First-principles data

ClI<sub>2</sub>Lu (No. 11)
functional: r2SCAN+D3(BJ)
mean distance from Cl to its 3 nearest neighbours: 2.755 Å

BrClHNa (No. 8), ε<sub>biax</sub> = +1.5% in the (100) plane, all other strains zero
functional: PBEsol
energy relative to the unstrained cell: 1.199 meV/atom
mean in-plane stress, positive in tension: 0.476 GPa

Cs<sub>2</sub>F<sub>4</sub>Sr (No. 139)
functional: r2SCAN
volume: 24 Å³/atom

AuIn<sub>4</sub>Pd<sub>2</sub> (No. 12)
functional: PBEsol
volume: 21 Å³/atom

Ag<sub>2</sub>BaCdZn (No. 22)
functional: r2SCAN+SOC
volume: 25 Å³/atom

AgCu<sub>5</sub> (No. 123), at 5 GPa
functional: r2SCAN
change in volume: -3.077 %

SrN3I (P21/m)
functional: PET-MAD-S 1.6+D3(BJ) (machine-learned potential)
lowest optical phonon at the zone centre (negative if imaginary): 55.00 cm⁻¹

Ag<sub>4</sub>BaPd<sub>2</sub> (No. 139)
functional: PBEsol
energy of formation: -0.2 eV/atom

NbRu<sub>3</sub>TaTi (No. 156)
functional: HSE06
calculated band gap: 0.0 eV

Al<sub>5</sub>GaInP<sub>4</sub>Sb<sub>3</sub> (No. 8)
functional: PET-OMat-S+D3(BJ) (machine-learned potential)
energy of formation: -0.3 eV/atom

Fe<sub>3</sub>Ge<sub>2</sub>Pb (No. 187)
functional: PBEsol+SOC
net moment: 1.0 μB/atom

K2AuH5 (I4mm)
functional: PBEsol+D3
elastic constant C13: 11.64 GPa
elastic constant C33: 26.31 GPa
elastic constant C44: 8.89 GPa
Poisson's ratio (Hill average): 0.288
longitudinal speed of sound in a polycrystal: 2.745 km/s
transverse speed of sound in a polycrystal: 1.498 km/s

BaPt3B2 (P6/mmm), on the lattice of BaRh3B2
functional: r2SCAN
density of states within about 0.2 eV of the Fermi level: 0.501 states/eV per atom
Drude plasma energy (mean over directions): 5.172 eV
Drude plasma energy (in the basal plane): 4.806 eV
Drude plasma energy (along c): 5.835 eV
resistivity times mean free path, ρλ (mean over directions): 10.98 10⁻¹⁶ Ω m²
resistivity times mean free path, ρλ (in the basal plane): 11.64 10⁻¹⁶ Ω m²

NTaZr (No. 129)
functional: HSEsol
density of states within about 0.4 eV of the Fermi level: 0.330 states/eV per atom

Ge<sub>4</sub>S<sub>2</sub>SeTe (No. 8)
functional: MACE-MPA-0 (machine-learned potential)
volume: 24 Å³/atom

AgCu<sub>3</sub>In<sub>2</sub> (No. 156)
functional: r2SCAN
density of states within about 0.2 eV of the Fermi level: 0.312 states/eV per atom
Drude plasma energy (mean over directions): 8.073 eV
Drude plasma energy (in the basal plane): 8.133 eV
Drude plasma energy (along c): 7.950 eV
resistivity times mean free path, ρλ (mean over directions): 8.957 10⁻¹⁶ Ω m²
resistivity times mean free path, ρλ (in the basal plane): 8.649 10⁻¹⁶ Ω m²